DFT results

Formula & Space group & Theory & Calculated electronic band gap [eV] \\
\hline
Bi$_2$SbS$_2$ & C2/m & mTASK & 0.96 \\